compound, system, theory, remark, result
the gas-phase ion-pair formation e⁻ + HfEtCl3 → HfEtCl2⁺ (rearranged) + Cl⁻ + e⁻, -, r2SCAN-D4//ωB97X-D3(BJ), not checked against measurements, 0 K thermochemical limit for the reaction 8.59 eV
gaseous IrCp(CO)(NH3)⁻, "doublet, in loosely held pieces, anion of: ammine(carbonyl)(cyclopentadienyl)iridium", ωB97X-D3(BJ), -, Hirshfeld charge on Ir -0.13 e; unpaired spin population on iridium from Hirshfeld analysis 0.70